Computed values

r²SCAN gives Sc₄Zn₃Si(10-10) surface in R-3m, rhombohedral (6.7 Å film) a near-Fermi-level density of states (DOS, window half-width ≈ 0.2 eV) of 0.792 states/eV per atom. PBEsol+D3(BJ) gives In₅S₇(1 1 0) surface in C2/m, monoclinic (10.8 Å film) a near-Fermi-level density of states (DOS, window half-width ≈ 0.2 eV) of 0.252 states/eV per atom.